DFT results

Q: What does r2SCAN+rVV10 give for the band of the bend of OH bonded to Si (mixed with the Si-O stretch of OH bonded to Si; motion of the slab's own bonds; the higher in wavenumber of 2 such; one mode per cell) at the reacting site after the step O-H* + MoOCl4 → O-MoOCl3* + HCl on α-cristobalite SiO2(101) with 4.9 single silanols per nm² (1.6 nm² cell) (remark: the product may have lower forms)?
A: The share of the named motion in the band is 40 %.

Task: estimate the rev-vdW-DF2 result for the band of the symmetric N-H stretch of NH2 bonded to two Hf (3 modes per cell) at the reacting site before the step N-H* + HfCl4 → N-HfCl3* + HCl on amine-functionalized monoclinic HfO$_2$(001) (3.8 bridging NH$_2$ per nm², 3.8 bridging OH per nm²) (slab model with a cell area of 1.1 nm²) (remark: not checked against measurements).
Answer: infrared intensity (per cell, field normal to the surface) 4.1 km/mol